DFT results

VBiO₃ (space group Pnma, No. 62) was studied in PBE+U, where its lattice constant a equals 5.778 Å, its lattice constant b equals 7.890 Å and its lattice constant c equals 5.492 Å.
lead cobalt tungstate (space group C2/m, No. 12) was studied in HSE06, where its largest spin moment on one atom equals 2.732 μB.